compound  space group  theory  remark  net magnetic moment μ [μ_B/atom]
inverse perovskite Pr<sub>3</sub>InN  -  r2SCAN+rVV10  4f moments left out  0.0
CaMg<sub>2</sub>SbAs  P3m1  r2SCAN  -  0.0
MgSn<sub>2</sub>P<sub>2</sub>  R-3m  rev-vdW-DF2  -  0.0
cubic barium tin oxide  Pm-3m  r2SCAN  -  0.0
La<sub>2</sub>BiO<sub>3</sub>Br<sub>3</sub>  C2/m  r2SCAN  -  0.0
rubidium hexafluorophosphate (RbPF<sub>6</sub>)  R-3  r2SCAN0  -  0.0
Na<sub>3</sub>YCu<sub>2</sub>Se<sub>4</sub>  P2<sub>1</sub>/m  HSE06  -  0.0
NaTi<sub>3</sub>TeS<sub>4</sub>  P2<sub>1</sub>/m  r2SCAN  -  0.1
Sr<sub>18</sub>Dy<sub>7</sub>Ga<sub>5</sub>O<sub>36</sub>  P-3  HSE06  4f moments left out  0.0
SbOF<sub>3</sub>  P-1  r2SCAN+D4  -  0.0
RbNiPdF<sub>5</sub>  Amm2  r2SCAN+U  -  0.0
MnTiI<sub>5</sub>  P2/c  r2SCAN+U+rVV10  -  0.0